At the r2SCAN+DMFT at 600 K with a fixed double counting level, rhombohedral intermetallic ScNi$_4$Al$_3$ (R$\bar{3}$m, No. 166) shows a relative DMFT spectral weight of the magnetic ions at the poorer gap edge (taken as 0 for no gap or a gap set by a wide band) of 0.00 %.

At the r2SCAN+rVV10 level, orthorhombic CuIn$_2$Si$_2$N$_5$ (Cmc2$_1$, No. 36) shows a ρ of 5.66 g/cm3, a ΔE vs. competing phases of 58 meV/atom and a cohesive energy (E$_{coh}$) of 4.93 eV atom⁻¹.

At the HSE06 level, zincblende MgTe shows a calculated lowest direct bandgap of 3.28 eV. In experiments on MgTe (F-43m), the band gap is 3.4 eV (zincblende, direct, low temperature).

According to r2SCAN, WGe2 (I4/mmm) (no spin) has a volume per atom of 15.1 Å³ per atom.

At the r2SCAN+U level, orthorhombic magnesium palladium vanadium oxide MgPdV$_2$O$_6$ (Amm2, No. 38) shows a volume per atom of 14.8 Å³ per atom.

According to HSE06, cubic lanthanum protactinium oxide La$_2$Pa$_2$O$_7$ (Fd$\bar{3}$m, No. 227) has a calculated lowest direct bandgap of 1.04 eV.

According to r2SCAN+U, monoclinic chromium tungsten fluoride CrWF$_6$ (P2$_1$/m, No. 11) has an E$_{form}$ of -2.76 eV atom⁻¹.

According to r2SCAN+rVV10, Ag2ZnCoS3 (P1) has a ρ of 6.23 g/cm3, a ΔE vs. competing phases of 118 meV/atom, a cohesive energy (E$_{coh}$) of 3.57 eV atom⁻¹ and a total density of states (TDOS) at E$_F$ of 0.18 per eV per atom.

According to r2SCAN+rVV10, Y2TaTe5 (P63/mmc) (remark: the magnetic order is undecided) has a net magnetic moment μ of 0.12 μ_B/atom.

According to r2SCAN, hexagonal barium platinum oxide BaPt$_2$O$_5$ (P$\bar{6}$m2, No. 187) has a net magnetic moment μ of 0.00 μ_B/atom.

According to r2SCAN, rhombohedral barium silver oxide Ba$_2$Ag$_4$O$_3$ (R$\bar{3}$m, No. 166) has a volume per atom of 21.2 Å³ per atom.

At the r2SCAN level, monoclinic chromium tantalum nitride CrTa$_{17}$N$_9$ (Cm, No. 8) shows a B$_0$ of 281 GPa.

At the r2SCAN level, triclinic Sr$_2$MnOS$_3$ (P1, No. 1) shows a largest local moment of 4.21 μB, a magnetization of 0.00 T and a magnetic energy difference ΔE = E$_{other}$ − E$_{FM}$ (lowest-energy other order) of -134 meV per magnetic atom.

According to rev-vdW-DF2, rhombohedral Si$_2$Te$_3$ (R$\bar{3}$, No. 148) has a ρ of 4.45 g/cm3 and a ΔE vs. competing phases of 7 meV/atom. Measurements on Si2Te3 (hexagonal, P-31c) find a density of 4.5 g/cm³.

At the r2SCAN+U level, monoclinic manganese iron fluoride MnFeF$_5$ (P2$_1$/c, No. 14) shows a largest local moment of 4.16 μB, a magnetization of 0.00 T and a magnetic energy difference ΔE = E$_{other}$ − E$_{FM}$ (lowest-energy other order) of -83 meV per magnetic atom.

According to G0W0 with the Wannier-Mott model (from r2SCAN), rhombohedral lutetium cadmium tin oxide Lu$_6$CdSnO$_{12}$ (R3, No. 146) (remark: with the binding by the Wannier-Mott model) has a calculated optical bandgap at the G0W0/BSE level of 5.04 eV.

At the r2SCAN level, monoclinic BeCN$_2$ (Cc, No. 9) shows a volume per atom of 7.2 Å³ per atom.

According to r2SCAN, the (111) facet of cubic manganese iridium silicide Mn$_3$IrSi (P2$_1$3, No. 198) has a surface energy σ of 1.73 J/m2.

According to r2SCAN+DMFT at 600 K with a fixed double counting, paramagnetic, tetragonal intermetallic Ti$_4$Ta$_7$Mn (P4/mmm, No. 123) (double counting: fixed, bands: r2scan, kelvin: 600) has a gap in the paramagnetic DMFT spectral function of 0.0 eV, a mass enhancement m*/m from DFT+DMFT of 1.27, a DMFT Sommerfeld coefficient C$_{el}$/T per formula unit of 57.2 mJ/(mol K²), a long-time local moment from DMFT of 1.53 μB and a DMFT local moment μ$_{loc}$ (instantaneous) of 2.53 μB.

According to r2SCAN, YInW2N6 (C2/c) has a volume per atom of 15.3 Å³ per atom.

At the r2SCAN level, Hg3Cd2Te5 (P3221) shows a volume per atom of 32.1 Å³ per atom.

According to r2SCAN, rhombohedral Ca$_4$Ru$_3$SbO$_{14}$ (R$\bar{3}$m, No. 166) has a net magnetisation per magnetic atom with non-collinear spins allowed of 0.00 μB.

According to r2SCAN+rVV10, triclinic Li(CF$_4$)$_3$(PF$_6$) (P$\bar{1}$, No. 2) has a modulus of rigidity (G) of 3 GPa and a Young's modulus E of 9 GPa.

According to r2SCAN, TmScS3 (Pnma) has an E$_{form}$ of -2.28 eV atom⁻¹.

According to r2SCAN+rVV10, monoclinic Zn$_3$HfPN$_5$ (Cc, No. 9) has an E$_{form}$ of -0.75 eV atom⁻¹.

At the r2SCAN+rVV10 level, Sn2SiO4 (R-3) shows an E$_{form}$ of -1.98 eV atom⁻¹.

At the r2SCAN level, monoclinic neodymium ruthenium silicide NdRuSi$_2$ (P2$_1$/m, No. 11) shows a B$_0$ of 133 GPa.

According to r2SCAN, trigonal ScFeGeTe (P3m1, No. 156) has a ρ of 5.44 g/cm3, a ΔE vs. competing phases of 341 meV/atom, a cohesive energy (E$_{coh}$) of 4.16 eV atom⁻¹ and a total density of states (TDOS) at E$_F$ of 0.32 per eV per atom.

At the HSE06 level, CsNiO2 (P41212) shows a volume per atom of 17.9 Å³ per atom.

At the r2SCAN level, Ga2TaO3 (P-1) shows an E$_{form}$ of -2.05 eV atom⁻¹.

According to r2SCAN, monoclinic silver indium hafnium oxide Ag$_3$InHfO$_5$ (P2$_1$/m, No. 11) has a volume per atom of 17.7 Å³ per atom.

At the r2SCAN level, Mn3Ni (P63/mmc) shows a volume per atom of 13.0 Å³ per atom.